First-principles data

Task: estimate the PBEsol result for ZrScGe₂As₂ in #99.
Answer: B_0 100 GPa

Q: What does HSE06 give for PdSrP in #109?
A: The B_0 is 81 GPa.

Task: estimate the PET-MAD-S 1.6 (machine-learned potential) result for La₂CaSe₄ in #227.
Answer: B_0 43 GPa

Task: estimate the MACE-MPA-0 (machine-learned potential) result for Sn₂CuBeAs₄ in #121.
Answer: B_0 62 GPa

Q: What does HSE06 give for Zr₅Sc in #189?
A: The B_0 is 92 GPa.

Q: What does PET-OMAD-S (machine-learned potential) give for MoTa in #227?
A: The B_0 is 222 GPa.

Q: What does MACE-MPA-0 (machine-learned potential) give for Co5Al4Sn in P4/mmm?
A: The B_0 is 181 GPa.

Task: estimate the PBEsol result for SrBa₅S₂Se₄ in #12.
Answer: B_0 43 GPa

Task: estimate the PBEsol result for Ta₆Zr₃BC₂ in #12.
Answer: B_0 180 GPa

Q: What does PBEsol give for bismuth arsenate (BiAsO₄) in #60?
A: The B_0 is 124 GPa.

Q: What does HSE06 give for Bi₃Cu₄Ag₄Sb in #215?
A: The B_0 is 73 GPa.

Q: What does PBEsol give for BaCaPF in P4/nmm?
A: The B_0 is 39 GPa.

Task: estimate the PBEsol result for SnSi3O8 in Immm.
Answer: B_0 255 GPa

Q: What does vdW-DF3-opt1 give for YHSeS in #6?
A: The B_0 is 29 GPa.

Q: What does PBEsol give for ZrHfSi in #129?
A: The B_0 is 132 GPa.

Task: estimate the MACE-MPA-0 (machine-learned potential) result for Y3PBi2 in P-3m1.
Answer: B_0 60 GPa